With r²SCAN, we obtain for tetragonal Sr2PtCu3As4 in No. 115 a reflectivity at 450 nm of 34 %, a reflectivity at 550 nm of 32 %, a reflectivity at 633 nm of 45 % and a reflectivity at 650 nm of 48 %.
Calculations on Rb2PaU2S6 in C2/m with r2SCAN+rVV10 shifted to the HSE06 gap yield a calculated excess of the optical onset over the energy gap of 0.02 eV, a threshold energy for direct absorption of 10 per micrometer of 1.00 eV, an α_dir(589 nm) of 13 per μm and a limiting efficiency of a 0.5-micrometre-thick solar cell based on the direct absorption spectrum of 27.7 %.
Calculations on monoclinic BaPm2F8 in No. 12 with r2SCAN shifted to the HSE06 gap (remark: 4f levels left out) yield a threshold energy for direct absorption of 1 per micrometer of 9.41 eV, a calculated excess of the optical onset over the energy gap of 0.17 eV, a threshold energy for direct absorption of 10 per micrometer of 10.25 eV, an α_dir(589 nm) of 0.00 per μm and a limiting efficiency of a 0.5-micrometre-thick solar cell based on the direct absorption spectrum of 0.0 %.
Calculations on Sc2Au2Sn in P4/mbm with r²SCAN yield a reflectivity at 450 nm of 56 %, a reflectivity at 550 nm of 57 %, a reflectivity at 633 nm of 60 % and a reflectivity at 650 nm of 61 %.
Calculations on triclinic C22H28N6O8Zn in No. 2 with r2SCAN+rVV10 yield a hydrostatic pressure coefficient of the energy gap of -91.4 meV/GPa, a calculated band gap volume deformation potential of 1.59 eV, a calculated dE_g^dir/d ln V of 1.59 eV and a bulk modulus (K) of 17.4 GPa.
Calculations on tetragonal Fr3Sn2Br7 in No. 139 with r2SCAN+rVV10 yield an average Bader volume per Fr atom of 46.3 Å3, an average Bader volume per Sn atom of 21.9 Å3 and an average Bader volume per Br atom of 41.8 Å3.
Calculations on TiRhSn in P63/mmc with r²SCAN yield a n(Ti 3d) per atom summed over filled states of 2.9, an occupied Ti 3d band centre relative to EF of -1.88 eV, a n(Rh 4d) per atom summed over filled states of 8.5, an occupied Rh 4d band centre relative to EF of -2.90 eV, a n(Sn 5s) per atom summed over filled states of 1.3 and an occupied Sn 5s band centre relative to EF of -8.57 eV.
With r2SCAN with spin–orbit coupling, we obtain for tetragonal MgCdTe2 in No. 115 a r2SCAN gap with SOC of 1.80 eV.